First-principles data

When the reaction Ni(CO)4* → Ni(CO)3* + CO* on Al/Ni-terminated NiAl(110) precovered with 5.3 CH3 per nm² (0.94 nm² cell) is calculated with rev-vdW-DF2 (remark: counts from the reactant's rearranged layer; the top may be too high, as its layer is in a higher form than the reactant's), the d(Ni–C) at the transition state for the bond being cleaved is 2.33 Å, the absolute value of the transition-state imaginary frequency, frozen slab is 13 cm-1, the net adsorbate charge at the transition state from Bader analysis is -1.44 e and the ZPVE correction to the forward barrier height is -0.04 eV.